When tin incorporated on the antimony sublattice (Sn_Sb) in cubic K3Sb is calculated with r2SCAN+rVV10 with HSE06 band edges, the emission width at 300 K (hole capture at charge -1) is 0.29 eV.

We ran r2SCAN with HSE06 band edges on zirconium incorporated on the yttrium sublattice (Zr_Y) in M-YTaO4 [No. 15] and found that its emission width at 300 K (hole capture at charge 0) is 0.60 eV.